Formula & Case & Functional & Remark & Result \\
\hline
a shorted capacitor of polar (Pca21) Hf0.5Zr0.5O2 (001) between Mo(110) electrodes & 8 cation planes thick, ordered alloy, bcc Mo strained to fit the film, abrupt single-domain model, polarization counted from cubic fluorite, with Al in place of all the outermost cations and 1/2 O removed for each outermost cation at its top interface & PBEsol with a finer k-mesh on r²SCAN+rVV10 geometries & not checked against measurements & energy difference between the polarities (polarized up minus down) -0.43 J/m² \\
wurtzite Al0.75Sc0.25N with Y on 8.33% of the cation sites & (0001) film at +1% biaxial strain, one quasi-random Al32Sc12Y4N48 cell, single domain & r2SCAN meta-GGA & not checked against measurements & elastic constant C11 283 GPa; elastic constant C12 137 GPa; elastic constant C13 124 GPa; elastic constant C33 207 GPa; elastic constant C44 102 GPa \\
amorphous InGaZnO_x (In/Ga/Zn molar ratio 4/2/3) & O atom (bonded to 3 In and 1 Zn; 3.55 Å from the defect) at interstitial H (charge -1; as a hydroxyl; nearest metals In at 2.4 Å, In at 2.5 Å, Ga at 2.9 Å, Ga at 2.9 Å and In at 3.1 Å) & r2SCAN meta-GGA & such values missed their lab check; a learned potential made the glass; it may ionize in a larger cell; metals trap two of the electrons, and in HSE06 such forms are almost never as stable as charge +1; includes a lasting rearrangement of the glass & quadrupole coupling C_Q of ¹⁷O -2.60 MHz; field-gradient asymmetry η 0.24 \\
alpha-quartz silicon(IV) oxide & F-Mg pair (F$_\text{i}$–Mg$_\text{Si}$), charge -2, spin 1/2, about C1 symmetry, nucleus: F with 1 Si at 1.77 Å and 1 Mg at 2.09 Å, part of the defect, 2.09 Å from the atom with the most spin & PBEsol on HSE06 geometries & - & net spin on the atom (in its Voronoi cell) 0.142 electrons \\
threefold-coordinated Si atom bonded to two Si and one O, close to the interface of ZrO$_2$/SiO$_2$ on Si(001) & 0.6 Å into the Si from interface 1, the upper (001) face of Si against SiO2, Fermi level at the VBM of Si, against H2 molecules & HISS & one site in one model; not checked against measurements & formation energy from the H-passivated site (charge +1) 0.83 eV; formation energy from the H-passivated site (charge 0) 1.34 eV; formation energy from the H-passivated site (charge -1) 3.03 eV \\
gallium zinc oxide (amorphous, 1 Ga per 5 Zn) & Ga atom (neighbours O at 1.84, 1.93, 1.94, 1.98 and 2.11 Å; nearest metal Zn at 2.91 Å; 4.17 Å from the defect) at interstitial H (charge 0; as H on metal; nearest metals Zn at 1.7 Å, Zn at 1.8 Å, Zn at 3.0 Å, Zn at 3.1 Å and Zn at 3.3 Å) & r2SCAN meta-GGA & a learned potential made the glass; this method's Ga and In couplings were 30 to 70% too small in two measured radicals; the isotropic part lacks core polarization; this form is never the stable one in HSE06 & isotropic ⁶⁹Ga hyperfine coupling -22.6 MHz; principal ⁶⁹Ga hyperfine value (smallest in size) -20.8 MHz; principal ⁶⁹Ga hyperfine value (middle in size) -23.5 MHz; principal ⁶⁹Ga hyperfine value (largest in size) -23.7 MHz \\
the gas-phase dissociative electron attachment e⁻ + AlH(AsH3) → AlH⁻ + AsH3 & - & B2GP-PLYP-D3(BJ)//ωB97X-D3(BJ) & not checked against measurements; the neutral has a lower form & thermochemical threshold energy at 0 K 0.08 eV \\
FSG (SiOF) with 7 at.% F (modeled as Si$_{36}$F$_8$O$_{68}$) & one H2O molecule & PBE0-D3(BJ) on r²SCAN+rVV10 geometries & not checked against measurements; the glass is a bond-switching model & solution energy at the lowest site (from the free gas, negative if bound, median over 5 cells) -0.43 eV \\